Computed values

compound & symmetry & functional & result \\
\hline
Cu2ZnZrSe4 & I-42m & SG4 & optical transition energy (median) 3.235 eV \\
ScAsO4 & P2_1/c & M06-HF & optical transition energy (median) 19.27 eV \\
Sc2SiGeO7 & Imma & OFR2 & optical transition energy (median) 8.413 eV \\
In5Sb2PS3 & Pmm2 & TM & optical transition energy (median) 3.792 eV \\
chalcopyrite CdGeP2 & I-42d & HSE06 & optical transition energy (median) 4.632 eV \\
Cs2Li2TiSe4 & C222 & r²SCANh & optical transition energy (median) 6.865 eV \\
YCuMoWO8 & P1 & BEEF-vdW & optical transition energy (median) 5.126 eV \\
Tl3WO3F3 & R3 & PBEsol & optical transition energy (median) 6.235 eV \\
orthorhombic Bi2SiO5 & Cmc2_1 & M06-HF & optical transition energy (median) 15.32 eV \\
Na6AsPS8 & Pm & N12 & optical transition energy (median) 6.910 eV; excess enthalpy over a mechanical mixture of Pmn21 Na3AsS4 and Pmn21 Na3PS4 0.371 meV per atom \\
Ca3SeC3 & P-6m2 & rSCAN & optical transition energy (median) 5.650 eV \\
CsRb3Li2Sb2 & Pm & r2SCAN & optical transition energy (median) 3.159 eV; excess enthalpy over a mechanical mixture of Cmcm Cs2LiSb and Cmcm Rb2LiSb 2.987 meV per atom \\
Li10CuAgO8 & C2/m & mBJ & optical transition energy (median) 4.791 eV \\
Ga2B3P5 & Cm & HSE06 & optical transition energy (median) 6.055 eV \\
TeSO4 & Ima2 & HSE06 & optical transition energy (median) 8.213 eV \\
Ga3NP2 & I-4m2 & PBEsol & optical transition energy (median) 4.611 eV \\